formula & symmetry & functional & remark & computed band gap [eV] \\
\hline
triclinic H₂Te₂S₄ & P1, no. 1 & HSE06 & - & 1.97 \\
tetragonal KNaSmTaO₅ & P4/nmm, no. 129 & HSE06 & 4f levels left out & 5.08 \\
Ba4PbSe5 & I4 & HSE06 & - & 2.93 \\
triclinic LiCd₄Ge₅O₁₄(OH) & P1̄, no. 2 & HSE06 & - & 3.67 \\
triclinic MnPO₄ & P1̄, no. 2 & HSE06 & - & 3.07 \\
monoclinic C₅H₁₁NO₂S & C2/c, no. 15 & HSE06 & - & 5.03 \\
monoclinic Na₃LiPu₂O₆ & C2/m, no. 12 & HSE06 & - & 2.96 \\
trigonal CrMnGaN & P3̄m1, no. 164 & HSE06 & - & 0.00 \\
triclinic Ac₂MnIrO₈ & P1̄, no. 2 & HSE06 & - & 1.09 \\
K2TbErSe4 & P2/m & HSE06 & 4f levels left out & 2.70 \\
tetragonal XeF₂ & I4/mmm, no. 139 & r2SCAN+rVV10 & - & 3.06 \\
tetragonal Bi₂Te & I4₁/amd, no. 141 & HSE06 & - & 0.00 \\
orthorhombic Mg₅Au₂Ga & Pbam, no. 55 & r²SCAN & - & 0.00 \\
hexagonal Gd₃MgAlS₇ & P6₃, no. 173 & HSE06 & - & 3.44 \\
La6Se5S & C2/m & HSE06 & - & 0.00 \\
monoclinic Li₆MnFe(CO₃)₂(PO₄)₂ & Pm, no. 6 & HSE06 & - & 4.33 \\